DFT results

r2SCAN+U predicts that LaCuO3 in C2/c has a formation energy of -2.25 eV atom⁻¹.

r2SCAN gives Na2Sn2S3 in I2_13 a net spin moment of 0.00 μ_B/atom.

r2SCAN predicts that Mg2HfB6 in P6/mmm has an atomic volume of 9.7 Å³ per atom.

HSE06 predicts that GaAlGe2Si4Te2 in R3m has a minimum vertical separation between the two lowest conduction bands near the CBM (HSE06, up to 5 eV) of 0.05 eV.

HSE06+D3 predicts that WS2 (tungsten disulphide) in P6_3/mmc (anion: S) has a reaction energy for hydrolysis to H2S of 0.68 eV per H₂O.

vdW-DF-cx predicts that LuSe2 in P4/nmm has a calculated energy band gap of 0.00 eV.

PBEsol predicts that MgSi9C9 in P3m1 has a Young's modulus of 397 GPa.

r2SCAN predicts that Zr8N7 in Fm-3m has a formation energy of -1.83 eV atom⁻¹.